Calculated properties

C12H18BBrN3P (P-1) | r²SCAN+rVV10 | calculated band-gap energy 3.55 eV
In$_{2}$SnSe$_{3}$ (P2$_{1}$/m) | HSE06 | calculated band-gap energy 0.81 eV